We ran RPBE on AgCuIn (space group P3m1) and found that its average DOS within approximately ±0.2 eV of the Fermi level is 0.281 states/eV per atom. When MoS4Ti (space group No. 187) is calculated with LDA (remark: doubtful), the average DOS within approximately ±0.2 eV of the Fermi level is 0.225 states/eV per atom. We ran GGA-PBE on C2Nb3W (space group No. 8) (+1% uniaxial strain parallel to [001]) and found that its average DOS within approximately ±0.2 eV of the Fermi level is 0.398 states/eV per atom. We ran GGA-PBE on PdCrO2 (space group R-3m) (+1.2% shear strain between [0001] and [1-100]) (remark: not the ground state; doubtful) and found that its average DOS within approximately ±0.2 eV of the Fermi level is 0.327 states/eV per atom and its spin polarization near the Fermi level is 20.47 %.